Simulation summary

| crystal | symmetry | theory | DOS within ~0.4 eV of E_F [states/eV per atom] |
|---|---|---|---|
| Co₂PtAl₃ | P2/m, no. 10 | vdW-DF2 | 0.466 |
| Pd₅Se₄ | P2₁/c, no. 14 | PBEsol | 0.437 |